{"compound": "cubic In2O3", "system": "S substitutional on O, charge +1, spin 1/2, about C1 symmetry, nucleus: In with 6 O at 2.16 to 2.23 Å, 3.5 Å from the atom with the most spin", "method": "r²SCAN on HSE06 geometries", "remark": "this charge is never the stable one; the isotropic part lacks core polarization", "isotropic hyperfine coupling constant a_iso for ¹¹⁵In [MHz]": -54.1, "axial component of the ¹¹⁵In hyperfine tensor, (A∥ − a_iso)/2 [MHz]": -1.43}